Q: What does r2SCAN+rVV10 give for the (112) surface of PbTe2 [I4/mcm, #140]?
A: The surface energy σ is 0.33 J m-2.

Q: What does r2SCAN+rVV10 give for the (100) surface of SrPrCuSe3 [Pnma]?
A: The surface energy σ is 0.75 J m-2.

Q: What does r²SCAN give for the (001) surface of Al2Mo [Fddd, #70]?
A: The surface energy σ is 2.00 J m-2.

Q: What does r²SCAN give for the (131) surface of Ta2HfN4 [Cmcm, #63]?
A: The surface energy σ is 1.82 J m-2.

Q: What does r²SCAN give for the (023) surface of Ba2CdAs2 [Cmc21] (remark: may be polar)?
A: The surface energy σ is 0.61 J m-2.

Q: What does RPBE give for the (100) surface of Tl4Pt4Rb3 [I-43m, #217]?
A: The surface energy σ is 0.24 J m-2.

Task: estimate the r²SCAN result for the (150) surface of ScSF [Cmcm, #63].
Answer: surface energy σ 0.49 J m-2

Task: estimate the r²SCAN result for the (112) surface of Ta2Ge [Pnma, #62].
Answer: surface energy σ 2.19 J m-2